Ge5Si3 (space group P-43m, #215), (100) slab by r²SCAN (remark: may be polar) => surface energy per unit area 1.3 J/m^2
YCuSe2 (space group P3m1, #156), (11-20) slab by r²SCAN => surface energy per unit area 0.7 J/m^2
Tl2Ir2O7 (space group P3121, #152), (10-10) slab by r²SCAN => surface energy per unit area 1.2 J/m^2
GdRu2Si (space group Cmcm), (131) surface by r²SCAN => surface energy per unit area 1.9 J/m^2
V3Ni10Si (space group C2/m), (11-2) surface by r²SCAN => surface energy per unit area 2.2 J/m^2
MgGa2SiP4 (space group Pmn21, #31), (010) slab by r²SCAN => surface energy per unit area 0.8 J/m^2
Ti5Si3C (space group P63/mcm), (10-12) surface by r²SCAN => surface energy per unit area 2.2 J/m^2
VB3 (space group P63/mmc, #194), (10-11) slab by r²SCAN => surface energy per unit area 3.4 J/m^2
RhIrSb (space group Pnma, #62), (012) slab by r²SCAN => surface energy per unit area 1.3 J/m^2
Ca5LaGe3 (space group Imm2), (051) surface by r²SCAN => surface energy per unit area 0.7 J/m^2
Mn3ScN4 (space group Pm-3m, #221), (100) slab by r²SCAN => surface energy per unit area 1.0 J/m^2
ZnGa2S4 (space group Pnma), (001) surface by r²SCAN+rVV10 => surface energy per unit area 0.3 J/m^2
half-Heusler ZrIrSb, (100) slab by r²SCAN => surface energy per unit area 2.0 J/m^2
Zr4SnC3 (space group P63/mmc, #194), (0001) slab by GGA-PBEsol => surface energy per unit area 2.0 J/m^2
YPd2Cu6Au4 (space group Immm, #71), (011) slab by r²SCAN => surface energy per unit area 1.3 J/m^2
MoReSi4 (space group P4/mmm, #123), (211) slab by r²SCAN => surface energy per unit area 1.5 J/m^2